DFT results

According to RPBE, the (001) surface of In3BiSe (P21/m) (remark: relaxed again to a volume 15% larger than its try's) has a ΔE_H (RPBE) of 0.69 eV.